Simulation summary

Lu₄NH₄ (space group P3m1, No. 156) by r²SCAN+rVV10 => heat of formation -0.97 eV per atom
MnAl2Te4 (space group I-4) by r²SCAN+rVV10 => ρ_calc 4.67 g/cc, signed distance to the hull of all other phases (positive above) -15 meV/atom, crystal binding energy relative to isolated atoms 3.54 eV per atom